{"formula": "HP-Bi2O3", "sg": "P31c", "case": "-0.8% biaxial strain in the (0001) plane", "xc": "GW (G0W0 from r2SCAN)", "theoretical smallest direct gap [eV]": 2.439, "observed": "unstrained Bi2O3 (β, tetragonal, P-421c): band gap = 2.58 eV"}
{"formula": "LiRb3Cs2F6", "sg": "C2", "xc": "r2SCAN+D4", "remark": "doubtful: it includes the strain energy of another functional's geometry", "formation energy [eV per atom]": -2.83}